First-principles data

Compound	Space group	Case	Method	Remark	Result
Cd3Mg3S5Te	P3m1	-	BEEF-vdW	doubtful: the gap is so narrow that the bands may be inverted	electron effective mass 0.14 m₀
monoclinic CaMg5Se6	No. 12	+1% equibiaxial strain in (100)	DFT-r2SCAN	-	maximum first-shell Ca–neighbour separation r_max 2.897 Å; perpendicular strain ε⊥ along the (100) normal -0.569 %